DFT results

Crystal	Symmetry	System	Theory	Remark	Result
the gas-phase reaction CH3F → CH3 + F	-	-	CCSD(T)//PBE0-D3(BJ)	not checked against measurements	reaction enthalpy at 298 K 455.2 kJ mol⁻¹
F-covered Al(110) at a coverage of 17.8 F atoms/nm², starting from the clean surface	-	removal of one surface atom as AlF(g), 0.90 nm² cell	rev-vdW-DF2//r2SCAN+rVV10	not checked against measurements; a rebuilt layer, which a real surface needn't reach; an upper bound	removal energy at the easiest site found, with any ligands taken from the surface 3.26 eV
bare MgO(100)	-	N atom (bonded to 2 C and Ti) of intact adsorbed Ti(NMe2)4, coverage 0.71 per nm²	PBEsol ΔSCF on r2SCAN+rVV10 geometries	its lab check passed, but had no case like this	N 1s binding energy (referenced to the vacuum level of the adsorbate-free surface, calibrated to one measured line) 402.27 eV
gaseous SnCl(OH)3	-	name: chlorotrihydroxotin	binary-encounter-Bethe (BEB) theory on Hartree-Fock orbitals with an ωB97M-V threshold	not checked against measurements	total electron-impact ionization cross section at 12 eV 0.0255 Å²; total electron-impact ionization cross section at 15 eV 0.787 Å²; total electron-impact ionization cross section at 20 eV 3.04 Å²; total electron-impact ionization cross section at 30 eV 6.65 Å²; total electron-impact ionization cross section at 50 eV 9.93 Å²; total electron-impact ionization cross section at 70 eV 10.9 Å²
pristine AlN(10-10)	-	surface N atom (bonded to H and 3 Al; level with the adsorbate-free surface's top heavy atom) beside reacted H2 (split into H (on N) and H (on Al)), coverage 1.08 per nm²	HSE06 ΔSCF on r2SCAN+rVV10 geometries	its lab check passed, but had no case like this; other products may be lower	N 1s binding energy (referenced to the vacuum level of the adsorbate-free surface, calibrated to one measured line) 402.71 eV; ΔEB(N 1s) relative to the substrate line 1.59 eV
an isolated pair of neutral Mg and Sb atoms	-	lowest electronic state found, relative to the separate atoms	scalar-relativistic r2SCAN	not checked against measurements; the basis may hold a barely bound electron too tightly	potential energy of interaction with the atoms 0.4 Å apart 2201.4 eV
H interstitial in amorphous In2O3	-	Fermi level at the conduction band minimum, against ½H2	r²SCAN	a learned potential made the glass; the activation energy is too high, to judge by measurements	σ over samples of min E_f + Em (long-range), charge +1 0.10 eV
gas-phase dissociative electron attachment e⁻ + PH2(iPr) → PH2 + iPr⁻	-	-	CCSD(T)//ωB97X-D3(BJ)	not checked against measurements	thermochemical threshold at 0 K 3.07 eV
amorphous SiO2 with 4.1 OH groups/nm²	-	Ti atom (bonded to 4 I, and to 2 O of the surface) of intact adsorbed TiI4, coverage 0.69 per nm²	PBEsol ΔSCF on r2SCAN+rVV10 geometries	its lab check passed, but had no case like this; one small patch, and a learned potential made the glass; the surface is metastable, as it has a lower form; its calibration, in a metal, may not carry over; less sure for a transition metal in a compound	Ti 2p3/2 binding energy (referenced to the vacuum level of the adsorbate-free surface, calibrated to one measured line) 462.06 eV
O2 adsorbed on Si0.5Ge0.5(100)-(2×1), with one H on each dimer atom	-	coverage 0.82 per nm², reacted: 2 of its O on 1 Si, inserted into a surface bond, and in the surface 1 Si-Si bond opened	ωB97M-V//r2SCAN+rVV10	not checked against measurements; one random arrangement of the alloy; other products may be lower	ΔE_ads, reactive, from the gas phase (exothermic < 0) -2.30 eV
substitutional N at the O site in amorphous InGaZnO4	-	at an O site originally bonded to In at 2.05 Å, In at 2.06 Å, In at 2.12 Å	HSE	a learned potential made the glass; not checked against measurements, and a related check on crystals missed; one site in one model; includes a lasting rearrangement of the glass	E(+/-) - E_VBM 1.51 eV
AlSb	-	As_Al	HSE	spin-orbit coupling matters here, and is left out; a charge may not be stable	E(2+/+) - E_VBM 0.21 eV; E_CBM - E(2+/+) 1.54 eV
hydrogen interstitial (H_i) in amorphous In-Ga oxide with In:Ga = 3:1	-	-	HSE06 (relaxed in HSE06)	a learned potential made the glass; not checked against measurements	SD over sites of the lowest one-hop proton transfer barrier to another O, charge state +1 0.22 eV
PbZrO3	Pbam	Mg on Zr's site, with the pure elements as reservoirs	r2SCAN with HSE06 band edges	not checked against measurements	formation energy (EF = Eg/2) 3.81 eV; q minimizing the formation energy E_f(q) at EF = Eg/2 above the VBM -2 e
Pt_Ti in γ-TiAl(110) (Al termination, site depth 4.2 Å)	-	indices of the four-atom cell	rev-vdW-DF2	this method missed its lab check on pure metals	substitution energy of Pt for Ti relative to bulk Pt and bulk Ti -0.84 eV
Al(CH3)2ClI* + TiI3* → Ti(CH3)I3* + Al(CH3)ClI* on Al3Ti(110) (Al termination)	-	-	RPBE//rev-vdW-DF2	this method puts whole depositions too far uphill	reaction energy E_rxn, non-interacting separate adsorbates -0.07 eV
amorphous In-Ga-Zn oxide (In:Ga:Zn = 2:1:1)	-	Ga atom (neighbours O at 1.83, 1.84, 1.89, 2.02 and 2.25 Å; nearest metal Zn at 2.96 Å), defect-free, quenched sample 6	r2SCAN ΔSCF	not checked against measurements; a learned potential made the glass	ΔEB(Ga 2p) with respect to the pristine-film Ga average -0.25 eV
N_O in amorphous Ga-Zn oxide (Ga:Zn = 2:1)	-	at an O site originally bonded to Ga at 1.89 Å, Ga at 1.93 Å, Ga at 1.96 Å	r²SCAN	a learned potential made the glass; not checked against measurements, and a related check on crystals missed; a single hole may be bound too weakly; one site in one model; includes a lasting rearrangement of the glass	effective electron correlation energy (U) -0.12 eV
free pair of neutral tungsten and osmium atoms	-	lowest electronic state found, relative to the separate atoms	scalar-relativistic ωB97M-V	not checked against measurements	potential energy of interaction with the atoms 0.45 Å apart 7416.7 eV; potential energy of interaction with the atoms 0.5 Å apart 5213.6 eV; potential energy of interaction with the atoms 0.6 Å apart 2628.3 eV; potential energy of interaction with the atoms 0.7 Å apart 1423.5 eV; potential energy of interaction with the atoms 0.8 Å apart 805.3 eV; potential energy of interaction with the atoms 0.9 Å apart 467.1 eV
monoclinic ZrO2, space group P21/c, with La on 6.25% and W on 3.12% of cation sites	-	stress-free, one quasi-random Zr29La2WO64 cell	r2SCAN+rVV10	-	monoclinic β angle 98.7 deg; volume/cation 35.61 Å³
aqueous cleavage of the Si-Cl bond of Si(OSiH3)3-Cl (a cluster model of SiO2 with leftover Cl) by HF	-	3 further explicit waters, etchant at 1 mol/L, direct path with no adduct	ωB97M-V/SMD//B3LYP-D4	this method missed its lab check	ΔE_elec of the reactant complex vs. separated reactants -26.3 kJ mol⁻¹; electronic energy of the transition state relative to the separated reactants (Si-F forms, Si-Cl breaks and H transfer) -16.9 kJ/mol; electronic energy ΔE of the product complex referenced to the free reactants -89.8 kJ mol⁻¹
dichloro(tetramethylethylenediamine)cobalt adsorbed on bare Cu(111)	-	coverage 1.14 per nm², intact	r2SCAN+rVV10	partly dissociated, with a bond stretched by over 18%; at best metastable, as a reacted form is lower in r2SCAN+rVV10	net QTAIM charge of the adsorbate -0.37 e; ΔΦ -1.78 eV; adsorbate spin magnetic moment from Hirshfeld partitioning (absolute value) 2.39 Bohr magnetons
amorphous InGaZnO_x (In/Ga/Zn molar ratio 1/1/2)	-	O atom (bonded to 1 Ga and 3 Zn; 3.35 Å from the defect) at an O vacancy holding one H (charge +1; as H on metal; the missing O was bonded to 1 In and 2 Zn; nearest metals Zn at 1.8 Å, In at 2.0 Å, Zn at 2.8 Å, Zn at 2.9 Å and Zn at 3.0 Å)	HSE06 on r2SCAN geometries	such values missed their lab check; a learned potential made the glass	¹⁷O quadrupolar coupling constant C_Q 3.19 MHz
C15 Laves phase BaPd2	No. 227	r2SCAN structure	PBEsol + Boltzmann transport with a constant relaxation time	the same calculation in r2SCAN missed its lab check on Hall coefficients for a constant mean free path; the mean Hall coefficient's sign depends on the scattering that is assumed	ordinary low-field Hall coefficient RH at 295 K (negative for electrons) 8.20 ×10⁻¹⁰ m³/C
Mo(CH2CHCH)Cp(CO)2 adsorbed on Mo(110)	-	-	rev-vdW-DF2	this method missed its lab check	formation energy referenced to solid Mo and gas-phase CH4, H2O and H2 6.89 eV
gas-phase dissociative electron attachment e⁻ + CoCp(CO)(NH3) → Co(CO)(NH3) + Cp⁻	-	-	ωB97M-V//ωB97X-D3(BJ)	not checked against measurements; the double hybrid and the other functionals disagree; a ground state's spin is unsure	thermochemical threshold at 0 K 1.06 eV
rutile TiO2	P42/mnm	Ag on Ti's site, net spin 0 μB at charge +1 and 1 μB at charge 0	r²SCAN	the same atoms are lower as another defect; depends on the cell's size; such values missed their lab check	free-to-bound emission linewidth at 0 K (electron capture in charge state +1) 0.54 eV
rutile TiO2 with 2 Ga for Ti and 1 W for Ti in 8 formula units	-	lowest arrangement found, stress-free, space group C2, the ideal rutile cell's axes a ≤ b	r2SCAN+rVV10	not checked against measurements	lattice parameter along the a axis 4.590 Å; b 4.590 Å; unit-cell dimension c 2.961 Å; formula-unit volume 31.19 Å³; largest absolute difference between a cell angle and 90° 1.1 deg
trimethylchlorosilane (TMCS) on a bare (110)-oriented GaAs substrate	-	coverage 0.74 per nm², intact	ωB97M-V//r2SCAN+rVV10	the same calculation in r2SCAN+rVV10 missed its lab check	electronic adsorption energy ΔE_ads, exothermic negative -0.71 eV
gas-phase electron-impact dissociative ionization e + GeF2(NH2)2 → GeF2(NH2)⁺ + NH2 + 2e	-	-	ωB97M-V//ωB97X-D3(BJ)	not checked against measurements	thermochemical threshold at 0 K 12.28 eV
the gas-phase dissociative electron attachment e⁻ + toluene → CH2Ph⁻ + H	-	-	PBE0-D3(BJ)//ωB97X-D3(BJ)	not checked against measurements	thermochemical threshold at 0 K 2.85 eV
gaseous ZrH2⁺	-	doublet, cation of: zirconium dihydride	ωB97X-D3(BJ)	-	E_ZPE 0.266 eV